DFT results

## hydroxylated (0001) surface of wurtzite ZnO with 5.6 bridging OH groups per nm², surface Zn atom (bonded to 4 O, and to O of the adsorbate; 1.2 Å below the adsorbate-free surface's top heavy atom) beside reacted H2O2 (split into HO2 (on Zn) and H (on O)), coverage 0.92 per nm²
HSE06 ΔSCF on r2SCAN+rVV10 geometries results
remark: the slab has an unscreened polarization field; the slab's own field lowers the top's lines by roughly 0.2 eV against the substrate's; its calibration, in a metal, may not carry over; other products may be lower
Zn 2p3/2 binding energy (referenced to the vacuum level of the adsorbate-free surface, calibrated to one measured line): 1024.17 eV